DFT results

formula; space group; case; theory; calculated band gap energy at the crystal face [eV]
YRuO4; P2_1/c, monoclinic; (10-1) slab, 2 O termination above O; r2SCAN; 0.33